Calculated properties

formula  space group  theory  result
HfTaCu  P4/nmm  DFT (r2SCAN)  interband ε2 (0.5 eV) 46; interband ε2 (0.75 eV) 33; interband ε2 (1 eV) 22; interband ε2 (1.25 eV) 21; interband ε2 (1.5 eV) 14; interband ε2 (2 eV) 21
TaCoNiZn  F-43m, #216  DFT (r2SCAN)  interband ε2 (3 eV) 18; interband ε2 (5 eV) 9.8
SrNbO3  Cmcm, #63  DFT (r2SCAN)  interband ε2 (0.5 eV) 0.14; interband ε2 (0.75 eV) 0.69; interband ε2 (1 eV) 1.7; interband ε2 (1.25 eV) 1.3; interband ε2 (1.5 eV) 0.47; interband ε2 (2 eV) 0.61
ScV6Ge6  P6/mmm, #191  DFT (r2SCAN)  interband ε2 (0.5 eV) 62; interband ε2 (0.75 eV) 63; interband ε2 (1 eV) 39; interband ε2 (1.25 eV) 35; interband ε2 (1.5 eV) 26; interband ε2 (2 eV) 17